The band of the Si-C stretch of CH3 bonded to Si (mixed with the wag of SiH2 bonded to C and Ge; one mode per cell) at the reacting site after the step SiH3CH3(g) → SiH2CH3* + H* (at the two atoms of one dimer (bare Ge and bare Ge)) on otherwise H-covered Si(001)-2×1 (2.4 nm² cell) was studied in rev-vdW-DF2 (remark: not checked against measurements; the product may have lower forms), where its integrated IR absorption intensity per cell, polarised along the surface normal equals 15 km/mol.
Within r²SCAN+rVV10, the band of the symmetric C-H stretch of CH2 bonded to two C (mixed with the symmetric C-H stretch of CH2 bonded to C and Si; one mode per cell) at the reacting site after the step O-H* + Si(nPr)Cl3 → O-Si(nPr)Cl2* + HCl on amorphous SiO2 with a surface OH density of 4.1 nm⁻² (1.5 nm² per periodic cell) (remark: not checked against measurements; one small patch, and a learned potential made the glass; the product may have lower forms) is found to have an integrated IR absorption intensity per cell, polarised along the surface normal of 0.4 km/mol.
Within rev-vdW-DF2, the band of the scissor of NH2 bonded to Si (3 modes per cell) at the reacting site after the step N-H* + Hf(NEtMe)4 → N-Hf(NEtMe)3* + HNEtMe on β-Si3N4(0001) (NH2: 6.0 nm⁻², NH: 6.0 nm⁻²) (1.5 nm² per periodic cell) (remark: not checked against measurements; the product may have lower forms) is found to have an integrated IR absorption intensity per cell, polarised along the surface normal of 49 km/mol.